- Au4 Ba2 Sb1 Sn3 (P-4m2): DFT (r2SCAN) width of the photon-energy range with hyperbolic dispersion 0.00 eV, average imaginary part of the interband relative permittivity (800–2500 nm) 33
- Au1 Ba2 In1 (P4/mmm): DFT (r2SCAN) width of the photon-energy range with hyperbolic dispersion 0.00 eV, average imaginary part of the interband relative permittivity (800–2500 nm) 28
- As1 In2 Rh5 (Pbam): DFT (r2SCAN) width of the photon-energy range with hyperbolic dispersion 0.00 eV, average imaginary part of the interband relative permittivity (800–2500 nm) 45
- Ag6 Al1 Ba2 Mg1 (R-3m): DFT (r2SCAN) width of the photon-energy range with hyperbolic dispersion 0.00 eV, average imaginary part of the interband relative permittivity (800–2500 nm) 40
- Ag2Zn5Ga5 (C2/m): DFT (r2SCAN) width of the photon-energy range with hyperbolic dispersion 0.00 eV, average imaginary part of the interband relative permittivity (800–2500 nm) 79
- Cu1 Pd3 Y4 (Pmm2): DFT (r2SCAN) width of the photon-energy range with hyperbolic dispersion 0.00 eV, average imaginary part of the interband relative permittivity (800–2500 nm) 32
- Ag2 La1 Y2 (Cmcm): DFT (r2SCAN) width of the photon-energy range with hyperbolic dispersion 0.00 eV, average imaginary part of the interband relative permittivity (800–2500 nm) 37
- Sc2PdAl3 (P63/mmc): DFT (r2SCAN) width of the photon-energy range with hyperbolic dispersion 0.00 eV, average imaginary part of the interband relative permittivity (800–2500 nm) 40
- Ga3 Ru2 Sr1 (Cmcm): DFT (r2SCAN) width of the photon-energy range with hyperbolic dispersion 0.00 eV, average imaginary part of the interband relative permittivity (800–2500 nm) 37
- Mo4 Ta2 Ti1 W2 (C2/m): DFT (r2SCAN) width of the photon-energy range with hyperbolic dispersion 0.00 eV, average imaginary part of the interband relative permittivity (800–2500 nm) 41
- Pt1 Rh2 Ru3 (C2/m): DFT (r2SCAN) width of the photon-energy range with hyperbolic dispersion 0.00 eV, average imaginary part of the interband relative permittivity (800–2500 nm) 92
- ordered Zr0.5Ti0.5N (P4/mmm): DFT (r2SCAN) width of the photon-energy range with hyperbolic dispersion 0.00 eV, average imaginary part of the interband relative permittivity (800–2500 nm) 3.8